Simulation summary

| Compound | Symmetry | Theory | Result |
|---|---|---|---|
| SrNi2Sn2 | C2/m | r²SCAN | N(EF) including spin-orbit coupling 0.53 per eV per atom |
| LaIr3P | I4mm | r²SCAN | N(EF) including spin-orbit coupling 0.58 per eV per atom; atomisation energy per atom including spin-orbit effects 6.11 eV/atom |
| RbIrOsO6 | Imma | r²SCAN | N(EF) including spin-orbit coupling 0.55 per eV per atom; atomisation energy per atom including spin-orbit effects 4.77 eV/atom |
| Sc2Co2Sn | C2/c, #15 | r²SCAN | N(EF) including spin-orbit coupling 0.46 per eV per atom |